Within GGA-PBEsol, the (11-20) surface of rhombohedral Mg2SSe (R-3m) (7.5 Å film) is found to have a calculated E_g (direct) of 1.480 eV. A (11-20) film of BeSiP2 (about 11 Å thick (on the ordered crystal's own axes)) was studied in PBEsol+D3 (remark: doubtful: the gap is so narrow that the bands may be crossed or inverted), where its calculated E_g (direct) equals 0.846 eV. The (10-10) surface of wurtzite ZnSe (P63mc) (3.5 Å film) was studied in DFT-LDA, where its calculated E_g (direct) equals 2.192 eV. Experimentally, bulk ZnSe (wurtzite, P63mc) has a band gap of 2.8 eV. orthorhombic Ga2SeS (Pmn21) was studied in HSE06@PBE, where its calculated E_g (direct) equals 2.453 eV. The (110) surface of zinc-blende HgSe (F-43m) (13.1 Å film) was studied in HSE, where its calculated E_g (direct) equals 0.897 eV. When bulk HgSe (F-43m) is measured, the band gap is 0.0 eV (zero-gap material). Within HSEsol, the (11-20) surface of Si2GeSn (P3m1) (8.2 Å film, hydrogen-capped) is found to have a calculated E_g (direct) of 2.496 eV. Within HSE06@PBE, the (110) surface of orthorhombic GeSiO4 (C2221) (10.2 Å film) is found to have a calculated E_g (direct) of 5.920 eV. A sheet of Mo3S4SeTe (Cm) (1 layer) was studied in r²SCAN+rVV10, where its calculated E_g (direct) equals 1.649 eV. Within GGA-PBE, the (010) surface of monoclinic ZnTiMoO6 (Cm) (7.3 Å film) is found to have a calculated E_g (direct) of 2.577 eV. The (010) surface of monoclinic SnGeSi (Cm) (6.3 Å film, hydrogen-capped) was studied in GGA-PBEsol, where its calculated E_g (direct) equals 1.557 eV. The (100) surface of YAgTe2 (P-421m) (10.4 Å film) was studied in HSE06@PBE, where its calculated E_g (direct) equals 1.295 eV. A two-dimensional crystal of trigonal Mg2H2O3 (P-3m1) (1 layer) was studied in PBE+D3(BJ), where its calculated E_g (direct) equals 2.701 eV.